DFT results

Crystal & System & Functional & Remark & Result \\
\hline
an isolated pair of neutral Na and Re atoms & lowest electronic state found, classical scattering by the repulsive part of the potential, by centre-of-mass energy & scalar-relativistic MP2 & not checked against measurements; less sure, as one determinant describes the pair poorly & momentum-transfer cross section (at 100 eV) 3.62 Å²; momentum-transfer cross section (at 300 eV) 2.13 Å²; momentum-transfer cross section (at 1000 eV) 1.10 Å²; momentum-transfer cross section (at 3000 eV) 0.552 Å² \\
single gas-phase pair of neutral N and Bi atoms & classical trajectories on the repulsive branch of the lowest potential curve found, at the stated c.m. energy & scalar-relativistic r2SCAN & not checked against measurements & momentum-transfer cross section (at 100 eV) 3.32 Å²; momentum-transfer cross section (at 300 eV) 1.96 Å²; momentum-transfer cross section (at 1000 eV) 0.981 Å²; momentum-transfer cross section (at 3000 eV) 0.461 Å² \\
single gas-phase pair of neutral C and Sn atoms & classical trajectories on the repulsive branch of the lowest potential curve found, at the stated c.m. energy & scalar-relativistic CCSD(T) & not checked against measurements & momentum-transfer cross section (at 100 eV) 2.72 Å²; momentum-transfer cross section (at 300 eV) 1.56 Å²; momentum-transfer cross section (at 1000 eV) 0.759 Å²; momentum-transfer cross section (at 3000 eV) 0.330 Å² \\
single gas-phase pair of neutral Cl and Se atoms & classical trajectories on the repulsive branch of the lowest potential curve found, at the stated c.m. energy & scalar-relativistic ωB97M-V & not checked against measurements & momentum-transfer cross section (at 100 eV) 3.79 Å²; momentum-transfer cross section (at 300 eV) 2.22 Å²; momentum-transfer cross section (at 1000 eV) 1.08 Å²; momentum-transfer cross section (at 3000 eV) 0.520 Å² \\
an isolated pair of neutral Cr and Ag atoms & lowest electronic state found, classical scattering by the repulsive part of the potential, by centre-of-mass energy & scalar-relativistic ωB97M-V & not checked against measurements & momentum-transfer cross section (at 100 eV) 4.10 Å²; momentum-transfer cross section (at 300 eV) 2.51 Å²; momentum-transfer cross section (at 1000 eV) 1.39 Å²; momentum-transfer cross section (at 3000 eV) 0.733 Å² \\
single gas-phase pair of neutral Ca and Tl atoms & classical trajectories on the repulsive branch of the lowest potential curve found, at the stated c.m. energy & scalar-relativistic MP2 & not checked against measurements & momentum-transfer cross section (at 100 eV) 4.89 Å²; momentum-transfer cross section (at 300 eV) 2.95 Å²; momentum-transfer cross section (at 1000 eV) 1.59 Å²; momentum-transfer cross section (at 3000 eV) 0.832 Å² \\
single gas-phase pair of neutral Li and Ne atoms & classical trajectories on the repulsive branch of the lowest potential curve found, at the stated c.m. energy & scalar-relativistic CCSD(T) & not checked against measurements & momentum-transfer cross section (at 100 eV) 1.18 Å²; momentum-transfer cross section (at 300 eV) 0.467 Å²; momentum-transfer cross section (at 1000 eV) 0.150 Å²; momentum-transfer cross section (at 3000 eV) 0.0455 Å² \\
single gas-phase pair of neutral Ag and Hg atoms & classical trajectories on the repulsive branch of the lowest potential curve found, at the stated c.m. energy & scalar-relativistic MP2 & not checked against measurements; less sure, as one determinant describes the pair poorly & momentum-transfer cross section (at 300 eV) 3.76 Å² \\